{"compound": "fcc Au(110)/β-ThCl4(101)", "method": "r2SCAN+rVV10", "shortest interatomic distance across the interface [Å]": 2.58, "interface dipole potential [eV]": -0.214}
{"compound": "CsCl-type PrCd(110)/monoclinic Cu2GeSe3(010)", "method": "r2SCAN+rVV10", "shortest interatomic distance across the interface [Å]": 2.77, "interface dipole potential [eV]": -1.34}
{"compound": "cubic K2Se(110)/trigonal SiO2(10-10), lattice match 2", "method": "r2SCAN+rVV10", "shortest interatomic distance across the interface [Å]": 2.18}
{"compound": "cubic RhSi(100)/cubic In2O3(100)", "method": "r2SCAN+rVV10", "shortest interatomic distance across the interface [Å]": 1.62}
{"compound": "cubic VN(100)/tetragonal Ba2SnO4(001)", "method": "r2SCAN+rVV10", "shortest interatomic distance across the interface [Å]": 2.38, "interface dipole potential [eV]": 2.32}
{"compound": "hexagonal BaAg5(11-21)/scheelite CaWO4(001)", "method": "r2SCAN+rVV10", "shortest interatomic distance across the interface [Å]": 2.65, "interface dipole potential [eV]": -0.184}
{"compound": "L12 ScRh3(111)/hexagonal AgCoO2(0001)", "method": "r2SCAN+rVV10", "shortest interatomic distance across the interface [Å]": 2.68, "interface dipole potential [eV]": 0.311}
{"compound": "orthorhombic Co2Si(100)/cubic Ca3BiN(110)", "method": "r2SCAN+rVV10", "shortest interatomic distance across the interface [Å]": 1.77, "interface dipole potential [eV]": 2.46}